the aqueous reaction H2O2 + Zr(OH)3(NHZrF3) → ZrF3(OOH) + Zr(OH)3(NH2), undissociated molecules at 1 mol/L in pure water, no explicit solvent / PBE0-D3(BJ)/SMD//B3LYP-D4 (remark: checked against only a few measurements) / Gibbs free energy of reaction at 25 °C: -61.2 kJ mol⁻¹
reaction of H$_{2}$O with GeH(OH)(GeH$_{3}$)$_{2}$ in water to give GeH$_{4}$ and GeH(OH)$_{2}$(GeH$_{3}$), non-ionized species at 1 mol·L⁻¹ in pure water, solvent not modeled explicitly / PBE0-D3(BJ)/SMD//B3LYP-D4 (remark: checked against only a few measurements) / Gibbs free energy of reaction at 25 °C: -6.4 kJ mol⁻¹
reaction H$_{2}$O + [SiH$_{2}$(OH)(BH$_{3}$)]⁻ → SiH$_{2}$(OH)$_{2}$ + [BH$_{4}$]⁻ in aqueous solution, non-ionized species at 1 mol·L⁻¹ in pure water, solvent not modeled explicitly / ωB97M-V/SMD//B3LYP-D4 (remark: checked against only a few measurements) / Gibbs free energy of reaction at 25 °C: -101.6 kJ mol⁻¹ / change in electronic energy on reaction: -90.1 kJ mol⁻¹
reaction of HF with Si(OH)(AsH$_{2}$)(SiH$_{3}$)$_{2}$ in water to give SiF(OH)(AsH$_{2}$)(SiH$_{3}$) and SiH$_{4}$, non-ionized species at 1 mol·L⁻¹ in pure water, solvent not modeled explicitly / ωB97M-V/C-PCM//B3LYP-D4 (remark: checked against only a few measurements) / Gibbs free energy of reaction at 25 °C: -141.6 kJ mol⁻¹
reaction of SiF$_{3}$(CH$_{2}$SiH$_{3}$) with H$_{2}$O in water to give SiH$_{3}$(CH$_{3}$) and SiF$_{3}$(OH), non-ionized species at 1 mol·L⁻¹ in pure water, solvent not modeled explicitly / PBE0-D3(BJ)/SMD//B3LYP-D4 (remark: checked against only a few measurements) / Gibbs free energy of reaction at 25 °C: -76.3 kJ mol⁻¹
reaction of H$_{2}$O$_{2}$ with Al(OH)$_{2}$(SbH$_{2}$)(H$_{2}$O) in water to give H$_{2}$O and Al(OH)$_{2}$(OSbH$_{2}$)(H$_{2}$O), non-ionized species at 1 mol·L⁻¹ in pure water, solvent not modeled explicitly / ωB97M-V/C-PCM//B3LYP-D4 (remark: checked against only a few measurements) / Gibbs free energy of reaction at 25 °C: -412.2 kJ mol⁻¹
reaction HBr + Zn(OH)(OZn(OH)(H$_{2}$O)$_{2}$)(H$_{2}$O)$_{2}$ → ZnBr(OH)(H$_{2}$O)$_{2}$ + Zn(OH)$_{2}$(H$_{2}$O)$_{2}$ in water, non-ionized species at 1 mol·L⁻¹ in pure water, solvent not modeled explicitly / LC-ωPBE-D3(BJ)/SMD//B3LYP-D4 (remark: checked against only a few measurements) / Gibbs free energy of reaction at 25 °C: -63.3 kJ mol⁻¹
reaction of HF with GeH(OH)(GeH$_{3}$)$_{2}$ in water to give H$_{2}$O and GeHF(GeH$_{3}$)$_{2}$, non-ionized species at 1 mol·L⁻¹ in pure water, solvent not modeled explicitly / ωB97M-V/SMD//B3LYP-D4 (remark: checked against only a few measurements; the continuum hydrates HF too weakly) / Gibbs free energy of reaction at 25 °C: -33.6 kJ mol⁻¹ / change in electronic energy on reaction: -41.3 kJ mol⁻¹
the aqueous reaction HCl + Y(OH)2(OY(OH)2(H2O))(H2O) → YCl(OH)2(H2O) + Y(OH)3(H2O), undissociated molecules at 1 mol/L in pure water, no explicit solvent / ωB97M-V/C-PCM//B3LYP-D4 (remark: checked against only a few measurements) / Gibbs free energy of reaction at 25 °C: -34.1 kJ mol⁻¹
aqueous reaction HF + H14N6Si4 (SMILES N[Si]1(N)N[SiH2]N[SiH2]N[SiH2]N1) → SiF(NH2)2(NHSiH2NHSiH2NHSiH2NH2), non-ionized species at 1 mol·L⁻¹ in pure water, solvent not modeled explicitly / ωB97M-V/SMD//B3LYP-D4 (remark: checked against only a few measurements; the continuum hydrates HF too weakly) / Gibbs free energy of reaction at 25 °C: -56.2 kJ mol⁻¹ / change in electronic energy on reaction: -95.2 kJ mol⁻¹
transformation of Ti(OH)$_{3}$(OTi(OH)$_{3}$) into TiF(OH)$_{3}$ and Ti(OH)$_{4}$ by reaction with HF under aqueous conditions, non-ionized species at 1 mol·L⁻¹ in pure water, solvent not modeled explicitly / ωB97M-V/C-PCM//B3LYP-D4 (remark: checked against only a few measurements) / Gibbs free energy of reaction at 25 °C: -35.1 kJ mol⁻¹
reaction of HF with SiF(OH)$_{2}$(OSiF$_{3}$) in water to give SiF$_{4}$ and SiF(OH)$_{3}$, non-ionized species at 1 mol·L⁻¹ in pure water, solvent not modeled explicitly / DLPNO-CCSD(T)/CBS//B3LYP-D4 plus ωB97M-V/SMD solvation (remark: checked against only a few measurements; the continuum hydrates HF too weakly) / Gibbs free energy of reaction at 25 °C: -15.8 kJ mol⁻¹
reaction of H$_{2}$O$_{2}$ with GeH(GeH$_{3}$)(SiH$_{3}$)$_{2}$ in water to give H$_{2}$O and GeH(GeH$_{3}$)(SiH$_{3}$)(OSiH$_{3}$), non-ionized species at 1 mol·L⁻¹ in pure water, solvent not modeled explicitly / ωB97M-V/C-PCM//B3LYP-D4 (remark: checked against only a few measurements) / Gibbs free energy of reaction at 25 °C: -410.0 kJ mol⁻¹
reaction of SiF$_{3}$(OSiH$_{3}$) with NH$_{3}$ in water to give SiF$_{3}$(NH$_{2}$) and SiH$_{3}$(OH), non-ionized species at 1 mol·L⁻¹ in pure water, solvent not modeled explicitly / DLPNO-CCSD(T)/CBS//B3LYP-D4 plus ωB97M-V/SMD solvation (remark: checked against only a few measurements) / Gibbs free energy of reaction at 25 °C: 37.2 kJ mol⁻¹
reaction of SiH(NH$_{2}$)$_{3}$ with H$_{2}$O in water to give Si(OH)(NH$_{2}$)$_{3}$ and H$_{2}$, non-ionized species at 1 mol·L⁻¹ in pure water, solvent not modeled explicitly / PBE0-D3(BJ)/SMD//B3LYP-D4 (remark: checked against only a few measurements) / Gibbs free energy of reaction at 25 °C: -81.5 kJ mol⁻¹
reaction of H$_{2}$O with SiH(OH)$_{2}$(GeH$_{3}$) in water to give Si(OH)$_{3}$(GeH$_{3}$) and H$_{2}$, non-ionized species at 1 mol·L⁻¹ in pure water, solvent not modeled explicitly / DLPNO-CCSD(T)/CBS//B3LYP-D4 plus ωB97M-V/SMD solvation (remark: checked against only a few measurements) / Gibbs free energy of reaction at 25 °C: -88.9 kJ mol⁻¹
reaction of CH$_{3}$C(O)OOH with GeHF$_{2}$(SiH$_{3}$) in water to give CH$_{3}$COOH and GeF$_{2}$(OH)(SiH$_{3}$), non-ionized species at 1 mol·L⁻¹ in pure water, solvent not modeled explicitly / DLPNO-CCSD(T)/CBS//B3LYP-D4 plus ωB97M-V/SMD solvation (remark: checked against only a few measurements) / Gibbs free energy of reaction at 25 °C: -394.0 kJ mol⁻¹
the aqueous reaction HOOCCOOH + Sn(OH)3(OSn(OH)3) → Sn(OH)3(OC(O)(C(O)(OH))) + Sn(OH)4, undissociated molecules at 1 mol/L in pure water, no explicit solvent / r2SCAN-D4/SMD//B3LYP-D4 (remark: checked against only a few measurements) / Gibbs free energy of reaction at 25 °C: -15.6 kJ mol⁻¹
aqueous reaction HF + H10N6Si4 (SMILES N1[SiH]2N[SiH]3N[SiH]1N[SiH](N2)N3) → H11FN6Si4 (SMILES N[SiH]1N[SiH]2N[SiH](F)N[SiH](N1)N2), non-ionized species at 1 mol·L⁻¹ in pure water, solvent not modeled explicitly / ωB97M-V/SMD//B3LYP-D4 (remark: checked against only a few measurements; the continuum hydrates HF too weakly) / Gibbs free energy of reaction at 25 °C: -136.7 kJ mol⁻¹ / change in electronic energy on reaction: -163.1 kJ mol⁻¹
aqueous reaction HOOCCOOH + Sn(OH)3(OGa(OH)2(H2O)) → Sn(OH)3(OC(O)(C(O)(OH))) + Ga(OH)3(H2O), non-ionized species at 1 mol·L⁻¹ in pure water, solvent not modeled explicitly / r2SCAN-D4/SMD//B3LYP-D4 (remark: checked against only a few measurements) / Gibbs free energy of reaction at 25 °C: -3.2 kJ mol⁻¹
the aqueous reaction CH3C(O)OOH + GeH4 → CH3COOH + GeH3(OH), undissociated molecules at 1 mol/L in pure water, no explicit solvent / PBE0-D3(BJ)/SMD//B3LYP-D4 (remark: checked against only a few measurements) / Gibbs free energy of reaction at 25 °C: -352.1 kJ mol⁻¹
transformation of Si(OH)$_{3}$(OB(OH)$_{2}$) into B(OH)$_{2}$(ONH$_{2}$) and Si(OH)$_{4}$ by reaction with NH$_{2}$OH under aqueous conditions, non-ionized species at 1 mol·L⁻¹ in pure water, solvent not modeled explicitly / ωB97M-V/SMD//B3LYP-D4 (remark: checked against only a few measurements) / Gibbs free energy of reaction at 25 °C: -3.8 kJ mol⁻¹ / change in electronic energy on reaction: -0.4 kJ mol⁻¹
reaction HCl + Al(OH)$_{2}$(OAlF(OH)(H$_{2}$O))(H$_{2}$O) → AlFCl(OH)(H$_{2}$O) + Al(OH)$_{3}$(H$_{2}$O) in water, non-ionized species at 1 mol·L⁻¹ in pure water, solvent not modeled explicitly / PBE0-D3(BJ)/SMD//B3LYP-D4 (remark: checked against only a few measurements) / Gibbs free energy of reaction at 25 °C: 4.4 kJ mol⁻¹
reaction of HF with GeH(GeH$_{3}$)$_{2}$(SiH$_{3}$) in water to give GeHF(GeH$_{3}$)$_{2}$ and SiH$_{4}$, non-ionized species at 1 mol·L⁻¹ in pure water, solvent not modeled explicitly / ωB97M-V/C-PCM//B3LYP-D4 (remark: checked against only a few measurements) / Gibbs free energy of reaction at 25 °C: -27.2 kJ mol⁻¹
the aqueous reaction H2O2 + SiH(OH)(GeH3)2 → H2O + SiH(OH)(GeH3)(OGeH3), undissociated molecules at 1 mol/L in pure water, no explicit solvent / LC-ωPBE-D3(BJ)/SMD//B3LYP-D4 (remark: checked against only a few measurements) / Gibbs free energy of reaction at 25 °C: -449.2 kJ mol⁻¹
reaction of CH$_{3}$C(O)OOH with SiH(OH)(GeH$_{3}$)$_{2}$ in water to give CH$_{3}$COOH and Si(OH)$_{2}$(GeH$_{3}$)$_{2}$, non-ionized species at 1 mol·L⁻¹ in pure water, solvent not modeled explicitly / r2SCAN-D4/SMD//B3LYP-D4 (remark: checked against only a few measurements) / Gibbs free energy of reaction at 25 °C: -422.3 kJ mol⁻¹
reaction of HF with Si(OH)$_{2}$(CH$_{2}$SiH$_{3}$)$_{2}$ in water to give SiH$_{3}$(CH$_{3}$) and SiF(OH)$_{2}$(CH$_{2}$SiH$_{3}$), non-ionized species at 1 mol·L⁻¹ in pure water, solvent not modeled explicitly / DLPNO-CCSD(T)/CBS//B3LYP-D4 plus ωB97M-V/SMD solvation (remark: checked against only a few measurements; the continuum hydrates HF too weakly) / Gibbs free energy of reaction at 25 °C: -136.2 kJ mol⁻¹
reaction of H$_{2}$O$_{2}$ with Si(OH)$_{3}$(SiH$_{3}$) in water to give Si(OH)$_{3}$(OOH) and SiH$_{4}$, non-ionized species at 1 mol·L⁻¹ in pure water, solvent not modeled explicitly / LC-ωPBE-D3(BJ)/SMD//B3LYP-D4 (remark: checked against only a few measurements) / Gibbs free energy of reaction at 25 °C: -89.7 kJ mol⁻¹
reaction of SiF$_{3}$(GeH$_{3}$) with H$_{2}$O$_{2}$ in water to give SiF$_{3}$(OGeH$_{3}$) and H$_{2}$O, non-ionized species at 1 mol·L⁻¹ in pure water, solvent not modeled explicitly / PBE0-D3(BJ)/SMD//B3LYP-D4 (remark: checked against only a few measurements) / Gibbs free energy of reaction at 25 °C: -449.4 kJ mol⁻¹
reaction of SiH$_{3}$F with H$_{2}$O$_{2}$ in water to give H$_{2}$O and SiH$_{2}$F(OH), non-ionized species at 1 mol·L⁻¹ in pure water, solvent not modeled explicitly / PBE0-D3(BJ)/SMD//B3LYP-D4 (remark: checked against only a few measurements) / Gibbs free energy of reaction at 25 °C: -437.0 kJ mol⁻¹
the aqueous reaction C2H10O3Si3 (SMILES C[Si]1(C)O[SiH2]O[SiH2]O1) + H2O → Si(OH)(CH3)2(OSiH2OSiH2OH), undissociated molecules at 1 mol/L in pure water, no explicit solvent / LC-ωPBE-D3(BJ)/SMD//B3LYP-D4 (remark: checked against only a few measurements) / Gibbs free energy of reaction at 25 °C: 14.8 kJ mol⁻¹
the aqueous reaction H3PO4 + Sn(OH)3(OIn(OH)2(H2O)) → Sn(OH)3(OP(O)(OH)2) + In(OH)3(H2O), undissociated molecules at 1 mol/L in pure water, no explicit solvent / LC-ωPBE-D3(BJ)/SMD//B3LYP-D4 (remark: checked against only a few measurements) / Gibbs free energy of reaction at 25 °C: -6.5 kJ mol⁻¹